Simulation summary

rSCAN predicts that CoCuPt (P3m1) has a mean density of states in a window of roughly ±0.4 eV centred on EF of 0.790 states/eV per atom, a spin polarization near the Fermi level of -60.19 % and a maximum site-projected spin moment of 2.026 Bohr magnetons.
vdW-DF-cx predicts that Mo2SeTe3 (P3m1) has a calculated max. energy gap near EF of 0.575 eV and a calculated energy gap between occupied and unoccupied states of 0.575 eV.
HSE06@PBE gives the (110) surface of zinc-blende AlP (F-43m) (15.6 Å film) a valence band maximum below the vacuum level of 6.19 eV.
HSE06 predicts that a (112̄0)-oriented film of ordered Cd₀.₅Hg₀.₅Te (film thickness ~9 Å, {110}-oriented with respect to the parent cubic axes, S in place of the outermost Te) has a valence band maximum below the vacuum level of 5.86 eV.
optB88-vdW gives a neutral Mg vacancy in wurtzite MgO (P63mc) (48-atom cell) a cell spin magnetic moment of 2 Bohr magnetons and a maximum site-projected spin moment of 0.431 Bohr magnetons.
optB88-vdW gives a neutral vacancy on the vanadium sublattice in Se₂V (P3̄m1) (calculated in a cell of 24 atoms) a mean density of states in a window of roughly ±0.4 eV centred on EF of 0.653 states/eV per atom, a spin polarization near the Fermi level of 6.49 %, a cell spin magnetic moment of 2.494 Bohr magnetons and a maximum site-projected spin moment of 0.651 Bohr magnetons.
PBEsol gives MoO₃ (P6/mmm) a second-order elastic constant C44 of 55.34 GPa.
PBEsol predicts that ordered Sr₀.₅Ca₁.₅PbTiO₆ (P4̄) has an enthalpy of formation of -2.45 eV atom⁻¹.
PET-OMAD-S (machine-learned potential) gives Cs2AgBiBr6 (Fm-3m) an enthalpy of formation of -1.24 eV atom⁻¹.
LDA predicts that a neutral Zn vacancy (site 1 of 2) in Mg2CdZn2O5 (Cm) (30-atom cell, from the pure elements) (remark: doubtful: it includes the strain energy of another functional's geometry) has a defect formation energy of 6.27 eV.
PBE gives the (001) surface of Pt (Fm-3m) (17.9 Å film) a mean nearest-neighbour (NN) spacing of 2.787 Å, a vertical distance between the film's topmost and bottommost nuclei of 15.75 Å and a minimum interatomic distance of 2.769 Å.
PBEsol gives the (010) surface plane of N₃NbTiZr (Imm2) (6.6 Å thick film) a mean nearest-neighbour (NN) spacing of 2.106 Å, a vertical distance between the film's topmost and bottommost nuclei of 4.598 Å and a minimum interatomic distance of 2.004 Å.